Within DFT (LDA), Pca2₁ ZrO2 with 12.5% Ti on the cation sites ((001) film at +2% biaxial strain, one quasi-random Zr28Ti4O64 cell, uniform polarization reversal with the polar and spacer layers swapping roles) (remark: not checked against measurements) is found to have an energy difference between the reversed and initial states at fixed dopant positions of -2.2 meV per formula unit and a ½ΔP on switching, c-axis component of 43.3 μC/cm2. Within DFT-r2SCAN, the polar Pca2₁ phase of HfO2 with 6.25 cat.% Al and H on 3.12% of anion sites (stress-free, one quasi-random Hf30Al2O62H2 cell, uniform polarization reversal with the polar and spacer layers swapping roles) (remark: not checked against measurements) is found to have an energy difference between the reversed and initial states at fixed dopant positions of 35.7 meV per formula unit and a ½ΔP on switching, c-axis component of 45.5 μC/cm2. Within DFT (LDA), Sc/W co-substituted Pca2₁ HfO2 (Sc on 6.25% of cation sites, W on 3.12% of cation sites) (stress-free, one quasi-random Hf29Sc2WO64 cell, uniform polarization reversal with the polar and spacer layers swapping roles) (remark: not checked against measurements) is found to have an energy difference between the reversed and initial states at fixed dopant positions of 0.9 meV per formula unit and a ½ΔP on switching, c-axis component of 56.8 μC/cm2. La,Y-codoped polar orthorhombic (Pca2_1) HfO2 with La on 3.12% and Y on 3.12% of the cation sites and compensating vacancies on 1.56% of the O sites (stress-free, one quasi-random Hf30LaYO63 cell, uniform polarization reversal with the polar and spacer layers swapping roles) was studied in r2SCAN+rVV10 (remark: not checked against measurements), where its energy difference between the reversed and initial states at fixed dopant positions equals 19.0 meV per formula unit and its ½ΔP on switching, c-axis component equals 48.3 μC/cm2. La/Ta co-substituted Pca2₁ ZrO2 (La on 6.25% of cation sites, Ta on 6.25% of cation sites) ((001) film at +2% biaxial strain, one quasi-random Zr28La2Ta2O64 cell, uniform polarization reversal with the polar and spacer layers swapping roles) was studied in DFT-PBEsol (remark: not checked against measurements), where its energy difference between the reversed and initial states at fixed dopant positions equals -3.9 meV per formula unit and its ½ΔP on switching, c-axis component equals 43.6 μC/cm2.